First-principles data

MgO (Fm3̄m), Sn at the Mg position, spin-1/2 center with net charge +1 and approximately cubic (O_h) symmetry by DD-PBE0 on HSE06 geometries (remark: this charge is never the stable one) → sum of Mg atomic spin populations 0.06 electrons, sum of O atomic spin populations 0.60 electrons, sum of Sn atomic spin populations 0.34 electrons